First-principles data

| Crystal | Space group | Case | Theory | Remark | Result |
|---|---|---|---|---|---|
| Mg2RbCsSb2 | P4mm | - | vdW-DF3-opt2 | - | volume 34.6 Å³ per atom |
| SrZnOTe | P63mc | +1.5% biaxial strain in the (10-10) plane, other dimensions held | r²SCANh | - | computed band-gap energy 2.85 eV |
| CdCaSrAsSb | Cmc2_1 | - | PET-OMat-S (machine-learned potential) | - | B_0 36 GPa |
| Al3Zr2Hf2 | P6/mmm | - | SCAN | - | near-Fermi-level density of states (DOS, window half-width ≈ 0.2 eV) 0.473 states/eV per atom |
| In2AuTi | P4/mmm | - | HISS | - | computed band-gap energy 0.00 eV |
| Mg2ScPd2 | C2/m | - | HISS+SOC | doubtful: it relaxed to a cell whose proportions differ from the given one's by over 8% | near-Fermi-level density of states (DOS, window half-width ≈ 0.2 eV) 0.327 states/eV per atom |
| RuGe | P6/mmm | - | r²SCAN-L | - | near-Fermi-level density of states (DOS, window half-width ≈ 0.2 eV) 1.192 states/eV per atom |
| LaNi | R-3m | - | DFT-HSE06 | - | lowest zone-center optical phonon frequency (negative if imaginary) 26.50 1/cm |
| FeInB2O6 | R-3 | - | DFT-HSE06 | not the ground state | lowest zone-center optical phonon frequency (negative if imaginary) 181.1 1/cm |
| Mg2In2Se3Te2 | P-3m1 | - | HSE06+D3(BJ) | - | effective mass of electrons 0.28 m_e |
| CaCuO2 | P4/mmm | +2% uniaxial strain along [100] | DFT-PBEsol | - | volume 11.6 Å³ per atom |
| ordered Ba0.125Sr0.875Ge2 | Pm | - | DFT-PBEsol | - | formation enthalpy -0.51 eV atom⁻¹ |
| Cu2BeCl4 | I-42m | - | DFT-PBEsol | - | lowest zone-center optical phonon frequency (negative if imaginary) 62.56 1/cm; one-third of the trace of the high-frequency dielectric tensor 3.872; isotropically averaged refractive index n(λ → ∞) 1.968; double refraction (n_e − n_o) -0.023 |
| Ge2PtSe6 | C2/m | - | DFT (LDA) | doubtful: it includes the strain energy of another functional's geometry | formation enthalpy -0.27 eV atom⁻¹ |
| ordered Sn0.4Si0.5Ge0.1 | Imm2 | - | DFT-HSE06 | - | computed band-gap energy 0.32 eV |
| Nb2TaSi2C5 | P3m1 | - | DFT (LDA) | - | near-Fermi-level density of states (DOS, window half-width ≈ 0.2 eV) 0.340 states/eV per atom |